DFT results

crystal  case  theory  remark  stable charge with the Fermi level at the VBM of Ge [e]  stable charge with the Fermi level at the CBM of Ge [e]
a Ge vacancy near the interface of HfO2 on Ge(001)  1.8 Å into the Ge from interface 1, the upper (001) face of Ge against HfO2, at a site bonded to 4 Ge  DFT-HSE06  one site in one model; shallow levels aren't counted; the defect moves or rebonds away from this site; includes a wider rearrangement of the stack  3  2